With r²SCAN, we obtain for cubic ScPtAgZn (F-43m) a volume per atom of 16.5 Å³/atom. Calculations on Pd10SeS (P-1) with DFT-LDA yield a volume per atom of 14.4 Å³/atom. Calculations on tetragonal Al2PAs (I-42d) with PBEsol+D3(BJ) yield a volume per atom of 21.2 Å³/atom. With PET-OMAD-S (machine-learned potential), we obtain for Sn2Se3 (Pnma) a volume per atom of 25.9 Å³/atom. Calculations on LaCu2P2 (I4/mmm) with SevenNet-l3i5 (machine-learned potential) yield a volume per atom of 17.4 Å³/atom. Calculations on rhombohedral Nb2O3 (niobium sesquioxide) (R-3) with r²SCAN yield a volume per atom of 13.7 Å³/atom. Calculations on orthorhombic WSi2C3 (Imm2) with PET-OMat-S (machine-learned potential) yield a volume per atom of 11.4 Å³/atom. With r²SCAN, we obtain for trigonal LaLuO3 (lanthanum lutetium oxide) (P3m1) a volume per atom of 14.6 Å³/atom. Calculations on B4PAsSb2 (R3m) with PET-MAD-S 1.6 (machine-learned potential) yield a volume per atom of 15.3 Å³/atom. With PET-OMat-S (machine-learned potential), we obtain for CaPt6B2 (P6/mmm) a volume per atom of 16.7 Å³/atom. Calculations on Pt2PdNi3 (P3m1) with GGA-PBEsol yield a volume per atom of 12.9 Å³/atom. With SevenNet-l3i5 (machine-learned potential), we obtain for orthorhombic PbFe2SnO6 (Pmn2_1) (remark: not the ground state) a volume per atom of 12.1 Å³/atom. With optB86b-vdW, we obtain for tetragonal Ta3Os (P4/mmm) a volume per atom of 16.9 Å³/atom. With r²SCAN, we obtain for cubic Ba2CrNbO6 (Fm-3m) (remark: not the ground state) a volume per atom of 13.1 Å³/atom. With PET-OMat-S (machine-learned potential), we obtain for cubic V3Ni (Pm-3n) a volume per atom of 12.7 Å³/atom. Calculations on tetragonal TiAg2 (P4/nmm) with GGA-PBEsol yield a volume per atom of 16.6 Å³/atom. With r²SCAN, we obtain for monoclinic BaMgAu2Zn (C2) a volume per atom of 23.9 Å³/atom. With r²SCAN, we obtain for monoclinic Ca3Ga2P4 (C2/c) a volume per atom of 22.3 Å³/atom. With PET-OMat-S (machine-learned potential), we obtain for trigonal RhCu2Al3 (P-3m1) a volume per atom of 13.3 Å³/atom. Calculations on rhombohedral CoRh2SeS3 (R-3m) with GGA-PBEsol yield a volume per atom of 16.0 Å³/atom. With SCAN+rVV10, we obtain for AgHg3BiO6 (R-3c) a volume per atom of 15.8 Å³/atom. With GGA-PBEsol, we obtain for rhombohedral Au9In3Bi2Sb (R3) a volume per atom of 22.2 Å³/atom. With SevenNet-0 (machine-learned potential), we obtain for hexagonal V2CrB6 (P6/mmm) a volume per atom of 7.7 Å³/atom. With rMS-RPBEl, we obtain for BaCa2ScTi2O9 (P-3m1) a volume per atom of 12.9 Å³/atom.